At the a collision-limit estimate on ωB97M(2)//PBE0-D3(BJ) level, the gas-phase reaction Ru(EtCp)(dmpd) → Ru(EtCp) + dmpd (dmpd: 2,4-dimethylpentadienyl) (remark: not checked against measurements; far from the other functionals) shows an upper bound on log10(k∞/s⁻¹) at 200 °C of -40.0, an upper bound on log10(k∞/s⁻¹) at 300 °C of -29.2 and an upper bound on log10(k∞/s⁻¹) at 400 °C of -21.7.
At the CCSD(T)//ωB97X-D3(BJ) level, the gas-phase dissociative ionization e⁻ + SiCl(OH)2 → Si(OH)2⁺ + Cl + 2 e⁻ (remark: not checked against measurements) shows an Eth (thermochemical, 0 K) of 11.80 eV.
According to optB88-vdW//rev-vdW-DF2, the decomposition of adsorbed HCl to Cl and H adatoms over nickel-terminated delta-Ni2Si(100) (lattice constants ordered b < a < c) (remark: the same calculation in rev-vdW-DF2 missed its lab check; the saddle is mainly another motion than the bond's breaking) has an activation barrier relative to the adsorbed reactant of 0.07 eV and an ETS relative to the gas-phase reactant of -0.42 eV.
According to PBE0-D3(BJ)//ωB97X-D3(BJ), the gas-phase dissociative ionization e⁻ + MoEtCl3 → MoCl3 + C2H5⁺ + 2 e⁻ (remark: not checked against measurements) has an Eth (thermochemical, 0 K) of 10.33 eV.